In3As2 in R-3m by vdW-DF3-opt2 => energy of formation -0.1 eV per atom
InGa5B2Sb8 in R3m, No. 160, uniaxial strain ∥ [11-20]: -1% by r²SCAN => lowest optical phonon at the zone centre (negative if imaginary) 24.78 cm⁻¹